methylated amorphous SiO2 (a model of SiOCH), with 2.8 Si-CH3 and 1.4 OH per nm², reaction C-H* + RuO4 → C-(RuO4·H)* at a full inhibitor layer of methanesulfonic acid (bound by MeSO3H + OH* → CH3SO3* + H2O; 0.7 per nm²), 1.45 nm² cell, gas at 10 Pa by transition-state theory on rev-vdW-DF2//r²SCAN+rVV10 (remark: not checked against measurements; one patch of a glass that a learned potential made; the product can fall back, so it assumes a further step that takes 1 s; the slab may have a lower form; with estimated vibrations) -> log10 of the net rate per site in s⁻¹, ignoring competing reactions (150 °C) -10.2, log10 of the net rate per site in s⁻¹, ignoring competing reactions (250 °C) -10.1, log10 of the net rate per site in s⁻¹, ignoring competing reactions (350 °C) -10.5
amorphous Si3N4 with 4.3 NH2 and 4.3 NH per nm², reaction [C2H3O2]* + MoO2Cl2 → Cl* + [C2H3O2]MoO2Cl at a full inhibitor layer of acetic acid (bound by AcOH + NH2* → C2H3O2* + NH3; 4.3 per nm²), 1.16 nm² cell, gas at 10 Pa by transition-state theory on HSE06-D3(BJ)//r²SCAN+rVV10 (remark: not checked against measurements; from a constrained structure, not a true saddle; its edge-sharing tetrahedra may be unusually reactive; one patch of a glass that a learned potential made; the slab has a lower form; with estimated vibrations) -> log10 of the net rate per site in s⁻¹, ignoring competing reactions (250 °C) -9.6, log10 of the net rate per site in s⁻¹, ignoring competing reactions (400 °C) -7.5, log10 of the net rate per site in s⁻¹, ignoring competing reactions (550 °C) -6.1
clean W(110), reaction HfCp(NMe2)3 → C11H22HfN3* + H* (by C-H scission; HfCp(NMe2)3 = (cyclopentadienyl)tris(dimethylamido)hafnium) at a full inhibitor layer of N,N-dimethylaniline (bound by PhNMe2 → C8H10N* + ½ H2; 2.0 per nm²), in-plane cell area 1.48 nm², pressure of the gas 10 Pa by transition-state theory on optB88-vdW//r²SCAN+rVV10 (remark: not checked against measurements; a product has no bond to the surface, and might desorb; assumes that the H is carried off; with estimated vibrations) -> log10 of the net rate per site in s⁻¹, ignoring competing reactions (150 °C) -13.4, log10 of the net rate per site in s⁻¹, ignoring competing reactions (250 °C) -12.2, log10 of the net rate per site in s⁻¹, ignoring competing reactions (350 °C) -11.4
clean Ru(0001), reaction [C6H13S]* + RuO4 → [C6H13S]ORuO3* at a full inhibitor layer of hexanethiol (bound by HexSH → C6H13S* + ½ H2; 5.7 per nm²), in-plane cell area 1.57 nm², pressure of the gas 10 Pa by transition-state theory on optB88-vdW//r²SCAN+rVV10 (remark: not checked against measurements; each molecule is taken to wait as the bound ion; from a constrained structure, not a true saddle; the adsorbed precursor is ionized, so this holds only at about one per cell; the top may be a constrained point on the way into the layer; with estimated vibrations) -> log10 of the net rate per site in s⁻¹, ignoring competing reactions (150 °C) 0.5, log10 of the net rate per site in s⁻¹, ignoring competing reactions (250 °C) -0.2, log10 of the net rate per site in s⁻¹, ignoring competing reactions (350 °C) -2.2
hydroxylated monoclinic ZrO2(-111), with 4.5 bridging OH per nm², reaction [C4H8O]H* + HfCl4 → [C4H8O]HfCl3* + HCl at a full inhibitor layer of butanal (bound by butanal + H* → C4H9O*; 3.0 per nm²), less one molecule per cell,, 1.33 nm² cell, gas at 10 Pa by transition-state theory on optB88-vdW//r²SCAN+rVV10 (remark: not checked against measurements; an unconfirmed saddle; with estimated vibrations) -> log10 of the net rate per site in s⁻¹, ignoring competing reactions (150 °C) -13.0, log10 of the net rate per site in s⁻¹, ignoring competing reactions (250 °C) -8.1, log10 of the net rate per site in s⁻¹, ignoring competing reactions (350 °C) -4.6
amorphous Al2O3 with 7.2 OH per nm², reaction [C8H17S]* + MoO2Cl2 → Cl* + [C8H17S]MoO2Cl at a full inhibitor layer of 1-octanethiol (bound by OctSH + OH* → C8H17S* + H2O; 4.5 per nm²), 1.11 nm² cell, gas at 10 Pa by transition-state theory on HSE06-D3(BJ)//r²SCAN+rVV10 (remark: not checked against measurements; from a constrained structure, not a true saddle; one patch of a glass that a learned potential made; the slab has a lower form; the top may be a constrained point on the way into the layer; with estimated vibrations) -> log10 of the net rate per site in s⁻¹, ignoring competing reactions (250 °C) 0.8, log10 of the net rate per site in s⁻¹, ignoring competing reactions (400 °C) 0.5, log10 of the net rate per site in s⁻¹, ignoring competing reactions (550 °C) 0.4
bare Cu(111), reaction CF3COOH → O2CCF3* + H*, 0.88 nm² cell, gas at 10 Pa by transition-state theory on r²SCAN+rVV10 (remark: this method missed its lab check on sticking probabilities; assumes that the H is carried off) -> log10 of the net rate per site in s⁻¹, ignoring competing reactions (150 °C) 2.7, log10 of the net rate per site in s⁻¹, ignoring competing reactions (250 °C) 2.2, log10 of the net rate per site in s⁻¹, ignoring competing reactions (350 °C) 1.9, log10 of the net rate per site in s⁻¹, ignoring competing reactions (450 °C) 1.8
a-HfO2 with a surface OH coverage of 6.7 per nm², reaction [C4H10O3P]H* + Hf(OtBu)4 → [C4H10O3P]Hf(OtBu)3* + tBuOH (Hf(OtBu)4 = tetrakis(tert-butoxo)hafnium) at a full inhibitor layer of butylphosphonic acid (bound by BuPO3H2 + OH* → PC4H10O3* + H2O; 3.3 per nm²), in-plane cell area 1.19 nm², pressure of the gas 10 Pa by transition-state theory on optB88-vdW//r²SCAN+rVV10 (remark: not checked against measurements; crowded by its periodic images; one patch of a glass that a learned potential made; with estimated vibrations) -> log10 of the net rate per site in s⁻¹, ignoring competing reactions (150 °C) -7.9, log10 of the net rate per site in s⁻¹, ignoring competing reactions (250 °C) -7.7, log10 of the net rate per site in s⁻¹, ignoring competing reactions (350 °C) -7.5